B3LYP-D4/C-PCM with 12 explicit outer waters run on Pb(C2H3N3)2(H2O)3²⁺ (aq), roughly square pyramidal, singlet, ligand bound by 2 ring N, protonated at ring N ×2; ligand, in any protonation state: 1,2,4-triazole finished: mean lead–ring nitrogen bond length = 2.532 Å, d_avg(Pb–OH₂) = 2.665 Å, no. of H-bonds donated to outer H₂O = 5, number of H-bonds accepted from outer-shell waters = 3